Simulation summary

compound; case; method; average Cd–O(phosphoryl) bond length [Å]; mean Cd–O(H2O) bond length [Å]; total number of HBs donated to the outer solvating waters; hydrogen-bond number NHB (donor: outer waters, acceptor: solute)
aqueous-phase [Cd(HPO₄)(H₂O)₅]; "octahedral, singlet, ligand bound by 1 phosphoryl O, protonated at phosphoryl O; ligand, in any protonation state: phosphate"; B3LYP-D4/C-PCM with 12 explicit outer waters; 2.299; 2.357; 7; 7